When the F–vacancy complex (F_O–V_Sn) in rutile SnO2 [P42/mnm, #136] is calculated with HSE06 (remark: F_O–v_Sn can rearrange into a lower defect), the transition level above valence band (-2/-3) is 2.17 eV and the transition level below conduction band (-2/-3) is 0.67 eV. We ran HSE06 on the B–O complex (B_Si–O_i) in diamond cubic Si [Fd-3m, #227] (remark: shallow levels aren't counted) and found that its only stable charge is -1 e. When tetragonal TbHoO2Br2 [P4mm, #99] is calculated with r2SCAN+rVV10, the volume is 19.9 Å³ per atom. We ran r2SCAN with HSE06 band edges on Hg on the Ag site (Hg_Ag) in orthorhombic Ag2HgSiS4 [Pmn21, #31] and found that its transition level above valence band (+1/0) is 1.64 eV, its transition level below conduction band (+1/0) is 0.02 eV, its transition level above valence band (0/-1) is 1.65 eV and its transition level below conduction band (0/-1) is 0.01 eV. We ran r2SCAN on the (011) surface of orthorhombic BaP10 [Cmc21, #36] (terminated by 2 P over 2 P and Ba, from the bulk band edges) and found that its electron affinity is 3.52 eV. When the (110) surface of tetragonal Cd3BeS4 [I-42m, #121] (terminated by S over 2 Cd, from the bulk band edges) is calculated with r2SCAN, the ionization potential is 6.27 eV. We ran r2SCAN on the (001) surface of monoclinic Na2CO3 (terminated by half a layer of Na over O) and found that its surface energy is 0.38 J/m². We ran r2SCAN with HSE06 band edges on a Ca vacancy (V_Ca) in antiperovskite Ca3BiN (at the chemical potential limit most favorable to the defect) and found that its formation energy with Fermi level in mid gap is 1.31 eV. When a random alloy of Mn0.5Sc0.5IrSi [Pnma] is calculated with r2SCAN, the mean sizes of spin moments in atomic spheres (Mn) is 3.94 μB. When a N-for-Sb substitution (N_Sb) in half-Heusler HfCoSb is calculated with r2SCAN with HSE06 band edges (remark: further charges may be stable), the transition level above valence band (+2/-1) is 0.30 eV, the transition level below conduction band (+2/-1) is 1.17 eV, the transition level above valence band (-1/-2) is 0.85 eV, the transition level below conduction band (-1/-2) is 0.63 eV, the transition level above valence band (-2/-3) is 0.99 eV and the transition level below conduction band (-2/-3) is 0.49 eV. We ran r2SCAN+rVV10 with HSE06 band edges on a Sn vacancy (V_Sn) in tetragonal BeCdSn2As4 [I-4, #82] (Wyckoff position 2b at (0, 0, 0.5), most favourable chemical potential limit for the defect) (remark: further charges may be stable) and found that its formation energy with Fermi level in mid gap is 1.55 eV. When the (101) surface of tetragonal FePdTeO6 [P42nm, #102] (terminated by O over FeO, from the bulk band edges) is calculated with HSE06, the ionization potential is 7.72 eV. When Al on Mg's site in Na14Mg2Te9 [P-3] (in the growth that favours it most) is calculated with r2SCAN+rVV10 with HSE06 band edges (remark: further charges may be stable), the formation energy with Fermi level at valence band top (charge +1) is -1.35 eV and the formation energy with Fermi level at valence band top (charge -1) is 4.49 eV. We ran r2SCAN on the (110) surface of Cu2SiSe2S [Cmc21] (ending in SiSeS over Cu) and found that its empty surface states below conduction bottom is 0.25 eV and its tensile surface stress averaged over directions is 0.0 N/m. When rhombohedral Ti3TaS8 [R-3m, #166] is calculated with r2SCAN+rVV10, the formation energy is -1.44 eV per atom. When the (0001) surface of C14 NbMn2 (terminated by Nb over Mn) is calculated with r2SCAN, the work function is 4.26 eV. We ran r2SCAN on the (001) surface of triclinic Ce3CI5 [P-1, #2] (terminated by I over I and I, from the bulk band edges) and found that its electron affinity is 3.87 eV. When Al on Zr's site next to Ga on Zr's site in monoclinic ZrO2 [P21/c] is calculated with HSE06, the metastable transition level above valence band (0/-1) is 2.14 eV, the metastable transition level below conduction band (0/-1) is 3.06 eV, the metastable transition level above valence band (-1/-2) is 1.17 eV and the metastable transition level below conduction band (-1/-2) is 4.04 eV. When the (001) surface of Sr2Pt4Ga3Al [P-4m2] (ending in half a plane of Sr over Ga and, on the other side, ending in half a plane of Sr over Pt) is calculated with r2SCAN, the mean surface energy is 1.11 J/m² and the mean tensile surface stress averaged over directions is 0.7 N/m. We ran HSE06 on the (11-1) surface of CuAlTeS [Cc] (ending in Te over Al, Te and Al, from the bulk band edges) and found that its electron affinity is 3.32 eV. We ran r2SCAN on the (111) surface of cubic Laves phase YCo2 [Fd-3m] (ending in Co over Y) and found that its work function is 3.02 eV. We ran HSE06 on the (100) surface of tetragonal CaLa2Se4 [I-42d, #122] (terminated by half a layer of Se over La, 2 Se and 2 La, from the bulk band edges) and found that its electron affinity is 2.68 eV. We ran PBE0 on the F–vacancy complex (F_O–V_Si) in tetragonal HfSiO4 [I41/amd, #141] (remark: the host may rearrange around F_O–v_Si(0); F_O–v_Si can rearrange into a lower defect; v_Si can rearrange into a lower defect) and found that its binding energy (positive if they attract) (F_O(+1) + v_Si(-1) → F_O–v_Si(0)) is 2.67 eV. We ran r2SCAN with HSE06 band edges on an As-for-Ge substitution (As_Ge) in monoclinic AgGeSbO5 [C2/c, #15] (at the chemical potential limit most favorable to the defect) (remark: further charges may be stable) and found that its formation energy with Fermi level in mid gap is -0.31 eV. We ran r2SCAN+rVV10 with HSE06 band edges on interstitial Se (Se_i) in rhombohedral ScInSe2 [R3m, #160] (remark: further charges may be stable) and found that its transition level above valence band (0/-1) is 0.00 eV, its transition level below conduction band (0/-1) is 0.39 eV, its transition level above valence band (-1/-2) is 0.01 eV and its transition level below conduction band (-1/-2) is 0.39 eV. We ran HSE06 on the (001) surface of triclinic ZnTaO3 [P-1, #2] (terminated by O over TaO, from the bulk band edges) and found that its electron affinity is 3.93 eV. We ran r2SCAN on a disordered solid solution of Ce0.075Ti0.925O2 [Pbca, #61] and found that its mixing energy is 38.8 meV/atom, its interaction parameter is 1.679 eV per shared site, its density is 4.33 g/cm³ and its volume above Vegard's law is 1.7 %. When the (010) surface of orthorhombic K2Cu(CO3)2 [Fdd2, #43] (terminated by O over O, half a layer of C and KO) is calculated with r2SCAN, the computed gap at face is 1.27 eV. When a N-for-Se substitution (N_Se) in tetragonal ordered Cd0.25Zn0.75Se [P-4m2, #115] (2g site at (0, 0.5, 0.62)) is calculated with HSE06, the transition level above valence band (0/-1) is 0.10 eV and the transition level below conduction band (0/-1) is 2.01 eV. We ran PBE0 on the Mg–H complex (Mg_Hf–H_i) in monoclinic ordered Hf0.5Zr0.5O2 [Pc, #7] (ordered mixed crystal) and found that its transition level above valence band (-1/-3) is 4.82 eV. When the dilute limit of Se doping in Cu2MnAl Heusler alloy [Fm-3m, #225] is calculated with r2SCAN (remark: it replaces Cu; with a chemical potential of -0.13 eV for the replaced atom), the heat of solution from its element is 1.20 eV. When the (310) surface of Ta2MoO6 [C2/m] (ending in O over O, TaO and Mo, from the bulk band edges) is calculated with r2SCAN, the ionization potential is 4.62 eV.